## α-cristobalite SiO2(101) with 4.9 single silanols per nm², reaction O-H* + Mo(NtBu)2(NMe2)2 → O-Mo(NtBu)(NHtBu)(NMe2)2* (addition across a double bond), 1.63 nm² cell
RPBE//r2SCAN+rVV10 results
remark: not checked against measurements
Ea from the adsorbed state: 0.54 eV
TS energy vs. separated reactants: 0.93 eV
activation energy for the back reaction: 0.31 eV
maximum uphill energy along the reaction pathway, from any state to any later one: 0.93 eV

## Si(100)-(2×1), with one H on each dimer atom, reaction Si-H* + SiH2I2 → Si-I* + SiH3I, 1.18 nm² cell
r2SCAN+rVV10 results
remark: this method missed its lab check on barriers
activation barrier relative to the adsorbed state: 1.42 eV
apparent activation energy relative to the separated reactants: 1.05 eV